## W(110) (clean surface), reaction Hf(NO3)4 → HfN4O12* (with its ring open) at a full inhibitor layer of acetic acid (bound by AcOH → C2H3O2* + ½ H2; 7.4 per nm²), less one molecule per cell,, slab cell with a surface area of 1.48 nm²
r²SCAN+rVV10 results
remark: an unconfirmed saddle; the inhibitors move aside, over an unknown barrier
reacting N-O distance at the transition state: 1.35 Å
reacting N-W distance at the transition state: 3.63 Å
reacting O-W distance at the transition state: 1.99 Å